Computed values

When HfVO4 (Cmmm) (+1.5% biaxial strain in the (001) plane) is calculated with DFT-PBEsol, the longest V–X distance (X = first-shell neighbor) is 1.958 Å and the strain perpendicular to the (001) plane is -1.190 %.